Calculated properties

PET-OMat-S (machine-learned potential) predicts that LiInW2O8 (C2/c) (sheared by +1.5% between the [100] and [010] axes) has a strain energy of 0.338 meV atom⁻¹ and a shear stress component of 0.583 GPa. DFT-PBEsol gives akimotoite (MgSiO3) (R-3) (+3% biaxial strain in (0001), no Poisson relaxation) a strain energy of 26.41 meV atom⁻¹ and a mean in-plane normal stress in the tension-positive convention of 15.53 GPa. DFT-PBE gives sphalerite ZnSe (+2% biaxial strain in (111), no Poisson relaxation) a strain energy of 7.224 meV atom⁻¹ and a mean in-plane normal stress in the tension-positive convention of 2.507 GPa. PET-MAD-S 1.6 (machine-learned potential) gives Al4PAs3 (R3m) ((0001) biaxial strain, ε = +1.5%) a strain energy of 5.135 meV atom⁻¹ and a mean in-plane normal stress in the tension-positive convention of 2.350 GPa. SCC-DFTB (tight binding) gives open-framework Si (Si24) (Cmcm) (-1.5% biaxial strain in the (001) plane) a strain energy of 6.290 meV atom⁻¹ and a mean in-plane normal stress in the tension-positive convention of -3.109 GPa. DFT-PBEsol predicts that Ru2Co2Zn2SiGe (P-4m2) (sheared by +4.5% between the [100] and [001] axes) has a strain energy of 7.223 meV atom⁻¹ and a shear stress component of 4.327 GPa. MACE-MPA-0 (machine-learned potential) gives TaNbO5 (Pmm2) (sheared by +2.4% between the [100] and [010] axes) a strain energy of 0.629 meV atom⁻¹ and a shear stress component of 0.573 GPa. MACE-MPA-0 (machine-learned potential) gives L10 NiFe (P4/mmm) (-0.5% uniaxial strain along [100]) a strain energy of 0.231 meV atom⁻¹ and a longitudinal stress in uniaxial tension (+) or compression (−) of -1.310 GPa. PET-OMAD-S (machine-learned potential) predicts that cubic SrTiO3 (Pm-3m) (+2% uniaxial strain along [001], other dimensions held) has a strain energy of 4.480 meV atom⁻¹ and a longitudinal stress in uniaxial tension (+) or compression (−) of 5.928 GPa. rigid-ion Morse (force field) predicts that MgZn3O4 (P3m1) (under uniaxial strain of -1% in the [0001] direction) has a strain energy of 0.284 meV atom⁻¹ and a longitudinal stress in uniaxial tension (+) or compression (−) of -0.746 GPa. MACE-MPA-0 (machine-learned potential) gives PdNiSi2 (Pmc2_1) (+3% biaxial strain in (100), no Poisson relaxation) a strain energy of 23.91 meV atom⁻¹ and a mean in-plane normal stress in the tension-positive convention of 8.810 GPa. MACE-MPA-0 (machine-learned potential) predicts that Si2GeO6 (C2) ((010) biaxial strain, ε = +0.8%) has a strain energy of 0.623 meV atom⁻¹ and a mean in-plane normal stress in the tension-positive convention of 0.917 GPa. PET-MAD-S 1.6 (machine-learned potential) predicts that GaAlN2 (P3m1) ((0001) biaxial strain, ε = +1%) has a strain energy of 2.929 meV atom⁻¹ and a mean in-plane normal stress in the tension-positive convention of 4.235 GPa. SevenNet-0 (machine-learned potential) predicts that Mg4TeSe3 (R3m) ((0001) biaxial strain, ε = -2%) has a strain energy of 6.223 meV atom⁻¹ and a mean in-plane normal stress in the tension-positive convention of -1.825 GPa. DFT-PBEsol gives lisitsynite (KBSi2O6) (under uniaxial strain of +3% in the [001] direction) a strain energy of 4.777 meV atom⁻¹ and a longitudinal stress in uniaxial tension (+) or compression (−) of 4.191 GPa. SevenNet-l3i5 (machine-learned potential) predicts that PtNiGeSi (P2_1/m) (sheared by +4.5% between the [001] and [010] axes) has a strain energy of 1.719 meV atom⁻¹ and a shear stress component of 0.865 GPa.